At the DFT-r2SCAN level, monoclinic IrBi2Se4Cl in No. 12 shows a highest ²⁰⁹Bi NQR frequency of 56.7 MHz.